DFT results

DFT-PBEsol run on Fe-Co compound Fe2Co3 (space group R-3m, No. 166), (0001) face, film 4.0 angstroms in thickness (remark: doubtful) finished: magnetocrystalline anisotropy (positive for an easy axis) = -0.056 meV/atom, magnetocrystalline anisotropy per area of the film (positive for an easy axis) = -0.334 mJ/m²